Simulation summary

compound  symmetry  case  method  result  experiment
Al$_{2}$O$_{3}$ (alumina)  P6$_{3}$/mmc, no. 194  -  HSE06  calculated largest energy gap near the Fermi level 6.239 eV; calculated E$_{LUMO}$ − E$_{HOMO}$ 6.239 eV  Al2O3 (phase not stated): band gap 8.7 eV
CaIn$_{3}$Bi$_{2}$(0 0 1) surface  C2/c, no. 15  13.2 Å thick film  r²SCAN+SOC  electron work function 3.9 eV  -
Ba3Sb2P  P-62m  neutral P interstitial, 36-atom cell  MS2  calculated largest energy gap near the Fermi level 0.288 eV; calculated E$_{LUMO}$ − E$_{HOMO}$ 0.000 eV  -
SrAuCuGe$_{2}$(1 0 0) surface  I$\bar{4}$m2, no. 119  4.3 Å thick film  LDA  D(E) averaged from about 0.2 eV below to about 0.2 eV above E$_{F}$ 0.614 states/eV per atom  -